DFT results

According to DFT-PBEsol, interstitial N at the Σ7 (321)[-111] symmetric tilt grain boundary in CsCl-type RuAl (1.0 solute atoms per nm²) (remark: not checked against measurements) has a segregation energy relative to the equivalent site in bulk RuAl (negative if bound), most stable site of -0.79 eV.